| Crystal | Symmetry | Theory | Remark | Magnetization M [μB/atom] |
|---|---|---|---|---|
| rhombohedral Sr6Mn5Re6O32 (strontium manganese rhenium oxide) | R-3, #148 | r²SCAN+U | the magnetic order is undecided | 0.1 |
| monoclinic Na2Ni3O6 (sodium nickel oxide) | Cm, #8 | r²SCAN+U | - | 0.0 |